Computed values

r2SCAN gives BeGa2S4 [#82] a r2SCAN high-frequency relative permittivity of 5.49.